First-principles data

InAl3N4 (indium aluminum nitride) (space group Cm), Va_Al, 2a site at (0.75, 0, 0.09) | r2SCAN with HSE06 band edges (remark: further charges may be stable) | transition level above valence band (+3/+2) 0.40 eV | transition level below conduction band (+3/+2) 3.10 eV | transition level above valence band (+2/0) 0.68 eV | transition level below conduction band (+2/0) 2.82 eV | transition level above valence band (0/-1) 1.33 eV | transition level below conduction band (0/-1) 2.17 eV
C7H8BNO2 (space group P2_12_12_1), (011) slab, terminated by H (out of CH2) over 2 H (out of CH3O), CH, CH, CHO (out of CH3O), 2 H, HO, C, C, CH (out of CH2) and CHB | r2SCAN+rVV10 | surface energy 0.15 J/m2
La5Ge3 (space group P63/mcm), (0001) surface, ending in half a plane of La over La3Ge3 | DFT-r2SCAN | outer atoms move out from slab middle (La) -0.15 Å
GaTe1−xSx (x = 0.25) (space group P6_3/mmc), random substitutional alloy | r2SCAN+rVV10 | mean nearest neighbour distances (Ga–Te) 2.65 Å | mean nearest neighbour distances (Ga–S) 2.37 Å